Simulation summary

rhombohedral perovskite LaAlO3, substitutional W impurity at the Al site by DD-RSH-CAM → emission width at 300 K (hole capture at charge +2) 0.77 eV
ordered In0.25Al0.75P (space group P-43m, No. 215), substitutional Cu impurity at the Al site, an ordered alloy by HSE06 hybrid DFT (remark: this method missed its lab check on levels) → emission width at 300 K (electron capture at charge -1) 0.25 eV
ordered Mg0.75Cd0.25Te (space group P-43m, No. 215), substitutional C impurity at the Mg site, an ordered alloy by HSE06 hybrid DFT → emission width at 300 K (electron capture at charge +1) 0.32 eV
Si2CN4 (space group Aea2, No. 41), substitutional Se impurity at the N site, on the 8b site with 1 C neighbours at a mean 1.21 Å by HSE06 hybrid DFT (remark: this method missed its lab check on levels) → emission width at 300 K (electron capture at charge +1) 0.96 eV
ordered Mg0.125Zn0.875Se (space group F-43m, No. 216), Ru at an interstitial site, an ordered alloy by DD-RSH-CAM (remark: a lower state may be missing; this method missed its lab check on levels) → emission width at 300 K (electron capture at charge +2) 0.40 eV
normal spinel MgAl2O4, substitutional P impurity at the O site by HSE06 hybrid DFT (remark: not checked against measurements) → emission width at 300 K (hole capture at charge -1) 0.75 eV
zircon-type ZrSiO4, substitutional Re impurity at the Zr site by HSE06 hybrid DFT → emission width at 300 K (electron capture at charge +1) 0.91 eV
ordered Sc0.125Al0.875N (space group Cm, No. 8), Ar at an interstitial site, an ordered alloy by DD-RSH-CAM (remark: the carriers may be the host's own; a lower state may be missing; a charge may not be stable; not converged with the cell's size; this method missed its lab check on levels) → emission width at 300 K (electron capture at charge +1) 0.73 eV
zinc-blende ZnS, substitutional Ge impurity at the Zn site by HSE06 hybrid DFT (remark: a charge may not be stable) → emission width at 300 K (hole capture at charge 0) 0.43 eV
ordered GeSe0.75S0.25 (space group P-1, No. 2), substitutional Co impurity at the Ge site, an ordered alloy, on the 2i site with 1 S + 2 Se neighbours at a mean 2.53 Å by HSE06 hybrid DFT (remark: this method missed its lab check on levels) → emission width at 300 K (hole capture at charge -1) 0.31 eV
alpha-BeO, substitutional K impurity at the Be site by DD-RSH-CAM (remark: a lower state may be missing; this method missed its lab check on levels) → emission width at 300 K (electron capture at charge 0) 0.97 eV